DFT results

r²SCAN+U predicts that ZnNiPtO4 [Imma] has a largest local spin moment inside an integration sphere of 1.69 Bohr magnetons and a stabilization energy of the best altermagnetic state over the best competing magnetic state of -9.9 meV per magnetic atom.

r²SCAN+U predicts that Ba2MgFe2B2P4O18 [P-1] has a per-atom electron population of the occupied P(3p) states of 1.1, a DOS-weighted average of E − E_VBM over occupied P 3p states of -7.16 eV, a per-atom electron population of the occupied O(2p) states of 5.0 and a DOS-weighted average of E − E_VBM over occupied O 2p states of -4.78 eV.